DFT results

Formula & Symmetry & System & Functional & Median speed (heat carriers along the worst direction) [km/s] & Median lifetime (heat carriers along the worst direction) [ps] \\
\hline
monoclinic Ag2CuMnO4 & P2/m & temperature: 600 K & r2SCAN+U & 1.7 & 3.2 \\
monoclinic V3WSe8 & Cm & temperature: 300 K & r2SCAN+rVV10 & 1.3 & 74 \\